Compound & System & Method & Remark & Result \\
\hline
gas-phase ligand-exchange reaction TiH$_{2}$F$_{2}$ + SiH$_{4}$ → TiH$_{3}$F + SiH$_{3}$F & - & CCSD(T)//ωB97X-D3(BJ) & not checked against measurements; the saddle lies below the separated products; its basis overbinds saddles with such heavy atoms, so the barrier is probably too low & activation enthalpy at 298 K (from separated reactants, singlet path) 75.1 kJ/mol \\
gas-phase conversion of NbHF$_{4}$ to NbH$_{2}$F$_{3}$ via protonolysis by H$_{2}$ with release of HF & - & ωB97M-V//ωB97X-D3(BJ) & this method missed its lab check on activation energies; the saddle lies below the separated products & activation enthalpy at 298 K (from separated reactants, singlet path) 146.3 kJ/mol \\
the gas-phase protolysis Pt(CH3)Cp(OH)2 + H2O → PtCp(OH)3 + CH4 & - & ωB97M-V//ωB97X-D3(BJ) & this method missed its lab check on activation energies & activation enthalpy at 298 K (from separated reactants, singlet path) 195.9 kJ/mol \\
reaction of W(CH$_{3}$)$_{6}$ with SiH$_{4}$ to form W(SiH$_{3}$)(CH$_{3}$)$_{5}$ and CH$_{4}$ in the gas phase & - & r2SCAN-D4//ωB97X-D3(BJ) & not checked against measurements & activation enthalpy at 298 K (from separated reactants, singlet path) 54.1 kJ/mol \\
gas-phase protolysis Rh(CH2CHCHCH2)Cp + PH$_{3}$ → Rh(CH$_{2}$CHCHCH$_{2}$)(PH$_{2}$) + CpH & - & PBE0-D3(BJ)//ωB97X-D3(BJ) & the same calculation in ωB97M-V missed its lab check on activation energies; the saddle lies below the separated products & activation enthalpy at 298 K (from separated reactants, singlet path) 99.0 kJ/mol \\
gas-phase abstraction Rh(cod)Cp + F → Rh(cyclo[CH2CH2CHCHCH2CHCHCH])Cp + HF & cod: 1,5-cyclooctadiene & PBE0-D3(BJ)//ωB97X-D3(BJ) & the same calculation in ωB97M-V missed its lab check on activation energies & activation enthalpy at 298 K (from separated reactants, doublet path) -134.4 kJ/mol \\
gas-phase oxidative addition of HI to Ir(Me-amd)(CO)$_{2}$ to give IrH(Me-amd)I(CO)$_{2}$ & Me-amd: N,N'-dimethylacetamidinate & ωB97M-V//ωB97X-D3(BJ) & this method missed its lab check on activation energies & activation enthalpy at 298 K (from separated reactants, singlet path) -2.5 kJ/mol \\
vapor-phase GeH$_{2}$ insertion into a bond of SiHCl$_{3}$ producing GeH$_{2}$ClSiHCl$_{2}$ & - & r2SCAN-D4//ωB97X-D3(BJ) & the same calculation in ωB97M-V missed its lab check on activation energies & activation enthalpy at 298 K (from separated reactants, singlet path) -10.8 kJ/mol \\
gas-phase reaction Zr(N(CH$_{3}$)$_{2}$)4 + Si$_{2}$H$_{6}$ → ZrH(N(CH$_{3}$)$_{2}$)3 + CH$_{3}$N(CH$_{3}$)SiH$_{2}$SiH$_{3}$ & - & r2SCAN-D4//ωB97X-D3(BJ) & not checked against measurements; the saddle lies below the separated products & activation enthalpy at 298 K (from separated reactants, singlet path) 16.0 kJ/mol \\
gas-phase CH$_{3}$OH activation by Rh(acac)(cod) leading to the oxidative addition product RhH(CH$_{3}$O)(acac)(cod) & acac: acetylacetonate, cod: 1,5-cyclooctadiene & PBE0-D3(BJ)//ωB97X-D3(BJ) & the same calculation in ωB97M-V missed its lab check on activation energies & activation enthalpy at 298 K (from separated reactants, singlet path) 159.9 kJ/mol \\
vapor-phase conversion of Ti(CH$_{3}$)Cl$_{3}$ to Ti(N(CH$_{3}$)$_{2}$)Cl$_{3}$ by protonolysis with HN(CH$_{3}$)$_{2}$ (byproduct CH$_{4}$) & - & r2SCAN-D4//ωB97X-D3(BJ) & the same calculation in ωB97M-V missed its lab check on activation energies & activation enthalpy at 298 K (from separated reactants, singlet path) 32.7 kJ/mol \\
gas-phase conversion of Sn(CH$_{3}$O)Cl$_{3}$ to Sn(CH$_{3}$O)$_{2}$Cl$_{2}$ via protonolysis by CH$_{3}$OH with release of HCl & - & r2SCAN-D4//ωB97X-D3(BJ) & the same calculation in ωB97M-V missed its lab check on activation energies; the saddle lies below the separated products & activation enthalpy at 298 K (from separated reactants, singlet path) 25.3 kJ/mol \\
gas-phase insertion Pt(MeCp)(CH3)3 + SiF2 → Pt(SiF2CH3)(MeCp)(CH3)2 & - & ωB97M-V//ωB97X-D3(BJ) & this method missed its lab check on activation energies; a far lower saddle may exist & activation enthalpy at 298 K (from separated reactants, singlet path) 118.7 kJ/mol \\
gas-phase reaction V(N(CH$_{3}$)$_{2}$)4 + H → V(CH$_{3}$NCH$_{2}$)(N(CH$_{3}$)$_{2}$)3 + H$_{2}$ & - & r2SCAN-D4//ωB97X-D3(BJ) & the same calculation in ωB97M-V missed its lab check on activation energies & activation enthalpy at 298 K (from separated reactants, triplet path) -24.2 kJ/mol \\
gas-phase conversion of In(CH$_{3}$)$_{3}$ to In(CH$_{3}$CH$_{2}$O)(CH$_{3}$)$_{2}$ via protonolysis by CH$_{3}$CH$_{2}$OH with release of CH$_{4}$ & - & CCSD(T)//ωB97X-D3(BJ) & the same calculation in ωB97M-V missed its lab check on activation energies; its basis overbinds saddles with such heavy atoms, so the barrier is probably too low & activation enthalpy at 298 K (from separated reactants, singlet path) 23.8 kJ/mol \\
vapor-phase SiF$_{2}$ insertion into a bond of SiCl(CH$_{3}$)$_{3}$ producing CH$_{3}$SiCl(CH$_{3}$)SiF$_{2}$CH$_{3}$ & - & PBE0-D3(BJ)//ωB97X-D3(BJ) & the same calculation in ωB97M-V missed its lab check on activation energies & activation enthalpy at 298 K (from separated reactants, singlet path) 124.4 kJ/mol \\
vapor-phase protolysis MoO$_{2}$I$_{2}$ + CH$_{3}$CH(CH$_{3}$)OH -> MoO$_{2}$(CH$_{3}$CH(CH$_{3}$)O)I + HI & - & PBE0-D3(BJ)//ωB97X-D3(BJ) & the same calculation in ωB97M-V missed its lab check on activation energies & activation enthalpy at 298 K (from separated reactants, singlet path) 26.0 kJ/mol \\
gas-phase conversion of Ga(CH$_{3}$)$_{3}$ to Ga(CH$_{3}$)$_{2}$Br via protonolysis by HBr with release of CH$_{4}$ & - & CCSD(T)//ωB97X-D3(BJ) & the same calculation in ωB97M-V missed its lab check on activation energies; its basis overbinds saddles with such heavy atoms, so the barrier is probably too low & activation enthalpy at 298 K (from separated reactants, singlet path) 12.9 kJ/mol \\
vapor-phase reaction Cp₂WH₂ + TiCl$_{4}$ ⟶ Cp₂W(H)Cl + TiHCl$_{3}$ & - & PBE0-D3(BJ)//ωB97X-D3(BJ) & not checked against measurements; the saddle lies below the separated products & activation enthalpy at 298 K (from separated reactants, singlet path) 77.4 kJ/mol \\
the gas-phase protolysis W(NH2)3Br2 + NH3 → W(NH2)4Br + HBr & - & ωB97M-V//ωB97X-D3(BJ) & this method missed its lab check on activation energies; the saddle lies below the separated products; strong spin-orbit coupling is left out & activation enthalpy at 298 K (from separated reactants, doublet path) 39.9 kJ/mol \\
gas-phase abstraction reaction Al(CH$_{3}$CH(CH$_{3}$)O)(CH$_{3}$)$_{2}$ + CF$_{3}$ → Al(CH$_{3}$CH(CH$_{2}$)O)(CH$_{3}$)$_{2}$ + CHF$_{3}$ & - & ωB97M-V//ωB97X-D3(BJ) & this method missed its lab check on activation energies & activation enthalpy at 298 K (from separated reactants, doublet path) 21.0 kJ/mol \\
gas-phase oxidative addition Ru(cymene) + H2S → RuH(cymene)(SH) & cymene: p-cymene & r2SCAN-D4//ωB97X-D3(BJ) (ωB97X-V for some structures) & the same calculation in ωB97M-V missed its lab check on activation energies; spin-contaminated & activation enthalpy at 298 K (from separated reactants, singlet path) -77.3 kJ/mol \\
the gas-phase protolysis WF6 + PH3 → W(PH2)F5 + HF & - & r2SCAN-D4//ωB97X-D3(BJ) & the same calculation in ωB97M-V missed its lab check on activation energies & activation enthalpy at 298 K (from separated reactants, singlet path) 153.6 kJ/mol \\
gas-phase conversion of WF$_{6}$ to W(CH$_{3}$CH$_{2}$O)F$_{5}$ via protonolysis by CH$_{3}$CH$_{2}$OH with release of HF & - & ωB97M-V//ωB97X-D3(BJ) & this method missed its lab check on activation energies & activation enthalpy at 298 K (from separated reactants, singlet path) 50.0 kJ/mol \\